Relaxed structures from a DFT study of the aqueous cleavage of the In-O bond of [In(OH)3-OSi(OH)3]⁻ (a cluster model of a silicate of In) by HF2⁻; 3 further explicit waters

They can include metastable forms and fragments. Learned potentials proposed many of the starting structures.

An intermediate (2 F, 13 H, 1 In, 10 O and 1 Si atoms, charge -2, singlet), relaxed in B3LYP-D4 in a continuum of water:
27
pbc="F F F"
O -1.401 0.151 2.793
Si -0.439 -1.018 2.146
O -1.302 -2.37 1.782
O 0.558 -1.571 3.353
O 0.359 -0.448 0.867
In -0.217 1.201 -0.429
O 1.632 2.237 -0.149
O -1.487 2.085 1.058
O 0.645 0.034 -2.219
F -1.888 -2.522 -0.742
F -0.795 2.587 -1.901
O 0.749 -2.364 -1
O 3.026 1.358 -2.192
O -2.07 -0.026 -1.03
H -1.483 0.967 2.196
H -1.573 -2.465 0.825
H 1.054 -0.896 3.838
H 2.04 1.919 0.671
H -1.092 2.912 1.372
H 0.769 -1.739 -0.228
H 0.763 -0.911 -1.93
H 1.553 0.399 -2.371
H -0.216 -2.577 -1.036
H 3.099 2.071 -2.844
H 2.569 1.773 -1.39
H -2.845 0.251 -0.518
H -2.01 -1.037 -0.92

The products' complex (2 F, 13 H, 1 In, 10 O and 1 Si atoms, charge -2, singlet), relaxed in B3LYP-D4 in a continuum of water:
27
pbc="F F F"
O 1.565 4.853 1.291
Si 1.072 3.36 0.803
O 2.001 2.885 -0.457
O -0.504 3.442 0.37
O 1.297 2.41 2.112
In -0.145 -0.447 -0.284
O -1.553 1.164 -0.26
O 1.409 0.536 -1.354
O -1.666 -1.788 0.854
F -0.651 -4.084 0.537
F -1.001 -1.25 -2.06
O 0.78 -0.073 1.601
O -1.584 -3.861 -1.988
O 1.099 -2.432 -0.299
H 1.508 5.578 0.652
H 1.779 1.971 -0.853
H -0.947 2.556 0.12
H -2.268 0.964 0.362
H 1.183 0.575 -2.295
H 1.093 1.421 1.959
H -1.352 -2.75 0.786
H -2.537 -1.765 0.427
H 0.236 -0.456 2.305
H -1.389 -2.897 -2.071
H -1.278 -4.066 -1.075
H 1.351 -2.671 -1.204
H 0.499 -3.176 0.021

The products' complex (2 F, 13 H, 1 In, 10 O and 1 Si atoms, charge -2, singlet), relaxed in B3LYP-D4 in a continuum of water:
27
pbc="F F F"
O 1.268 3.901 2.678
Si 0.795 2.49 1.974
O 1.695 2.251 0.624
O -0.779 2.718 1.609
O 1.015 1.27 3.04
In -0.597 -1.068 0.22
O -1.734 0.754 0.257
O 1.066 0.046 -0.612
O 0.195 -1.022 2.217
F 0.484 -2.882 -0.224
F -2.257 -2.247 0.762
O -1.446 -1.304 -1.976
O 0.162 0.66 -3.011
O -0.369 -3.788 -2.492
H 2.171 3.949 3.023
H 1.496 1.389 0.127
H -1.206 1.951 1.079
H -2.647 0.555 0.509
H 1.836 -0.537 -0.69
H 0.688 0.345 2.739
H -1.14 -2.169 -2.342
H 0.58 0.509 -2.107
H -0.981 -0.61 -2.506
H -0.461 -1.382 2.832
H -0.239 1.54 -2.964
H 0.351 -3.78 -3.14
H 0.054 -3.541 -1.624

The reactants' complex (2 F, 13 H, 1 In, 10 O and 1 Si atoms, charge -2, singlet), relaxed in B3LYP-D4 in a continuum of water:
27
pbc="F F F"
O -1.477 0.3 2.847
Si -2.35 0.112 1.459
O -2.826 -1.453 1.27
O -3.805 0.863 1.745
O -1.59 0.706 0.185
In 0.12 0.415 -1.008
O -0.48 1.971 -2.296
O 1.904 -0.077 -2.07
O 0.807 -1.315 0.38
F -1.185 -2.926 -0.08
F 1.076 0.081 2.548
O 3.721 1.252 -0.713
O 1.311 1.654 0.526
O -1.047 -1.307 -2.033
H -0.484 0.227 2.763
H -2.215 -2.049 0.751
H -3.761 1.793 2.009
H 0.201 2.099 -2.973
H 1.842 0.294 -2.963
H 0.102 -2.016 0.372
H 0.899 -0.945 1.301
H 4.285 0.614 -0.25
H 3.106 0.696 -1.29
H 2.255 1.619 0.231
H 1.274 1.13 1.384
H -0.537 -1.7 -2.759
H -1.148 -2.036 -1.337
